Computed values

* benitoite-type BaTiSi3O9(0001) deposited on cubic Si(111): r²SCAN+rVV10 work of separation 3.15 J/m2, shortest interfacial contact distance 1.65 angstrom, interface dipole -0.151 eV
* Pnma CoB(110) on Pa-3 MgTe2(110): r²SCAN+rVV10 with HSE06 band edges (remark: this method failed a lab check: a barrier's change between two metals on one substrate) electron barrier height 0.816 eV, hole barrier height 0.927 eV
* orthorhombic Cr2B: DFT-PBEsol density 6.96 g cm⁻³, E_compound − E_competing phases -7 meV per atom, density of states at the Fermi level 0.93 per eV per atom [experiment: density = 6.53 g/cm³ (orthorhombic, calculated from the unit cell)]
* Pnnm CuSe2(101) on P3m1 CuScS2(11-20): r²SCAN+rVV10 (remark: this method failed a lab check: work of separation) work of separation 0.833 J/m2
* Si0.25Ge0.75/Si0.78125Ge0.21875 on Si0.5625Ge0.4375(001): HSE06+SOC CBO (second layer relative to the first layer) -0.365 eV, VBO (first layer relative to the second layer) 0.459 eV, calculated band gap E_g of the first layer 0.817 eV, calculated band gap E_g of the second layer 0.911 eV
* Ga0.375In0.625As/In0.625Al0.375As0.1875P0.8125 heterojunction (substrate: In0.625Al0.375As(001)): HSE06+SOC CBO (second layer relative to the first layer) 0.794 eV, VBO (first layer relative to the second layer) 0.390 eV, calculated band gap E_g of the first layer 0.514 eV, calculated band gap E_g of the second layer 1.70 eV
* Cmcm HfTe5(010) on Fm-3m Cu(100): r²SCAN+rVV10 work of separation 0.965 J/m2, shortest interfacial contact distance 2.42 angstrom, contact potential difference V_CPD -0.0929 eV
* P63/mmc La(0001) on P42/mnm RuO2(110): r²SCAN+rVV10 work of separation 4.93 J/m2, shortest interfacial contact distance 2.24 angstrom, contact potential difference V_CPD -2.06 eV
* B-type Sc2O3 in C2/m: DFT (r2SCAN) electronic part of the relative permittivity at the r²SCAN level 4.63 [experiment: Sc2O3 (Ia-3): electronic permittivity = 4 (from n squared)]
* Fmmm Cs2P3(001) on R-3c Al2O3(01-12): r²SCAN+rVV10 with HSE06 band edges VBO (film relative to the substrate) 6.14 eV, CBO (film relative to the substrate) -0.666 eV
* nickel manganese telluride Ni3MnTe4 in P-3m1: DFT (r2SCAN) V/N 20 Å³ per atom
* Fd-3m Ti2C(100) on Fm-3m TiC(100): r²SCAN+rVV10 work of separation 4.58 J/m2, shortest interfacial contact distance 2.05 angstrom, contact potential difference V_CPD -0.780 eV